Computed values

| Formula | Method | Reaction energy of the hop [eV] |
|---|---|---|
| Se(Si3+ site)-O-Si4+ migration step of As in Si(110)/SiO2 interface structure A (across #6, Si-O-Si = 131 deg) | r²SCAN (VASP, relaxed, arrangements: 3) | -1.01 |
| a-SiO2 model D with P hopping by the O-Si(IV)-O route around site 128 (Si-O-Si = 150° and 133°) | r²SCAN (CP2K, relaxed, arrangements: 3) | -1.80 |